compound	case	theory	remark	result
a-SiO₂ (4.1 OH/nm²)	reaction O-H* + Ru(tmm)(CO)3 → O-Ru(CO)3(tmm·H)* (Ru(tmm)(CO)3 = tricarbonyl(trimethylenemethane)ruthenium) at a full inhibitor layer of butyltrihydroxysilane (bound by Si(nBu)(OH)3 + H* → SiC4H11O2* + H2O; 2.8 per nm²), less one molecule per cell,, 1.45 nm² periodic slab, gas held at 10 Pa	transition-state theory on r²SCAN+rVV10	not checked against measurements; one patch of a glass that a learned potential made; the product can fall back, so it assumes a further step that takes 1 s; the slab has a lower form; with estimated vibrations	log₁₀ of the net reaction rate per surface site (s⁻¹) at 150 °C, side reactions ignored -7.4; log₁₀ of the net reaction rate per surface site (s⁻¹) at 250 °C, side reactions ignored -8.7; log₁₀ of the net reaction rate per surface site (s⁻¹) at 350 °C, side reactions ignored -9.6
a-Si₃N₄ with 4.3 NH₂/nm² and 4.3 NH/nm²	reaction N-H* + Hf(NMe2)4 → N-Hf(NMe2)3* + HNMe2 (Hf(NMe2)4 = tetrakis(dimethylamido)hafnium) at a full inhibitor layer of butyltrihydroxysilane (bound by Si(nBu)(OH)3 + NH2* → SiC4H11O3* + NH3; 3.4 per nm²), less one molecule per cell,, 1.16 nm² periodic slab, gas held at 10 Pa	transition-state theory on ωB97M-V//r²SCAN+rVV10	not checked against measurements; an unconfirmed saddle; its edge-sharing tetrahedra may be unusually reactive; one patch of a glass that a learned potential made; the reference layer relaxed to a lower form; the separated products may be too high; the slab has a lower form; with estimated vibrations	log₁₀ of the net reaction rate per surface site (s⁻¹) at 150 °C, side reactions ignored -5.6; log₁₀ of the net reaction rate per surface site (s⁻¹) at 250 °C, side reactions ignored -5.6; log₁₀ of the net reaction rate per surface site (s⁻¹) at 350 °C, side reactions ignored -5.8
a-Al₂O₃ (7.2 OH/nm²)	reaction C2F3O2* + H* → CF3COOH at a full inhibitor layer of CF3COOH (bound by CF3COOH + OH* → C2O2F3* + H2O; 3.6 per nm²), surface cell area 1.11 nm²	transition-state theory on optB88-vdW//r²SCAN+rVV10	r2SCAN+rVV10 missed its lab check on layers' densities and losses; one patch of a glass that a learned potential made; the loss may only thin the layer; the slab has a lower form	log₁₀ of the net reaction rate per surface site (s⁻¹) at 150 °C, side reactions ignored 0.1; log₁₀ of the net reaction rate per surface site (s⁻¹) at 250 °C, side reactions ignored 3.5; log₁₀ of the net reaction rate per surface site (s⁻¹) at 350 °C, side reactions ignored 5.8; log₁₀ of the net reaction rate per surface site (s⁻¹) at 450 °C, side reactions ignored 7.5
bare Ru(0001) surface	reaction HfCl4 → HfCl3* + Cl* at a full inhibitor layer of ethanol (bound by EtOH → C2H5O* + ½ H2; 5.7 per nm²), less one molecule per cell,, 1.57 nm² periodic slab, gas held at 10 Pa	transition-state theory on optB88-vdW//r²SCAN+rVV10	not checked against measurements; a higher saddle may lie on the way; an unconfirmed saddle; the inhibitors move aside, over an unknown barrier; with estimated vibrations	log₁₀ of the net reaction rate per surface site (s⁻¹) at 150 °C, side reactions ignored 4.1; log₁₀ of the net reaction rate per surface site (s⁻¹) at 250 °C, side reactions ignored 4.0; log₁₀ of the net reaction rate per surface site (s⁻¹) at 350 °C, side reactions ignored 3.7